Calculated properties

Co6NiCuB4 (Pm), (10-3) surface by r2SCAN meta-GGA => surface energy 2.72 J/m2
Y₂S₃ (Fddd) by r2SCAN meta-GGA => electron-phonon coupling λ with 0.1 electrons per atom in r2SCAN 0.28, logarithmic mean energy of the phonons that couple with 0.1 electrons per atom in r2SCAN 19.2 meV, superconducting temperature by anisotropic theory with 0.1 electrons per atom in r2SCAN 0.0 K, superconducting temperature with 0.1 electrons per atom in r2SCAN 0.0 K
YTiRuO₆ (Pmn2₁) by PBEsol+U, on the structure from r2SCAN => electronic permittivity 9.25
ZrSn₂O₆ (P4₂/mnm) by DD-r2SCANH with spin-orbit coupling => computed band gap 5.32 eV
AlGeO₃ (P-31m) by r2SCAN meta-GGA => highest vibration at Γ, without the longitudinal shift 821 cm⁻¹, strongest Raman line between 120 and 400 cm⁻¹ 353 cm⁻¹, scattering efficiency of the strongest Raman line between 120 and 400 cm⁻¹ 35.4 10⁻⁹ per cm and steradian, share of the strongest Raman line between 120 and 400 cm⁻¹ in the spectrum's area 10 %, scattering efficiency of all the Raman lines between 120 and 400 cm⁻¹, longitudinal ones aside 61.0 10⁻⁹ per cm and steradian
CaGeN₂ (1 0 0) (Pna2₁) by r2SCAN meta-GGA => ionization potential 3.80 eV
Pr₂FeAlN₄ (1 0 -1) (P2₁/m) by r2SCAN meta-GGA (remark: 4f levels left out) => ionization potential 3.19 eV
Zr₆CN₅ (P-31m) by r2SCAN meta-GGA => computed band gap 0.00 eV
Tl₂HgS₄ (P-42m) by r2SCAN+rVV10 => magnetic moment 0.00 μB/atom
Ca₃CdTe₂Br₄ (R3m) by HSE06+D3 => formation energy -1.79 eV/atom
LaGeSbO₆ (P312), wavelength: 193, thickness: 1200, diameter: 40, bias: 3, gap: HSE06, bands: semilocal by AMSET (on r2SCAN's bands) => mobility of electrons in the photodiode 36.7 cm²/(V s), mobility of holes in the photodiode 2.7 cm²/(V s)
Ga₄Sb₃P (I-42m) by r2SCAN meta-GGA => formation energy -0.28 eV/atom
Rb₂In₆As₄Se (Fmm2) by r2SCAN+rVV10 => bulk modulus 39 GPa
Cs3Lu2Ge3TaTeO16 (Cm) by r2SCANh, of the electrons alone, at long wavelengths => refractive index 1.578, birefringence 0.017
ScZr₂B₆ (P6/mmm), spin-orbit: if heavy by r2SCAN meta-GGA => resistivity at 300 K of a square wire 8 nm wide in r2SCAN, with any correction for spin-orbit coupling 20.4 μΩ cm
PdCl2 (P21/c) by r2SCAN meta-GGA => computed least direct gap 1.18 eV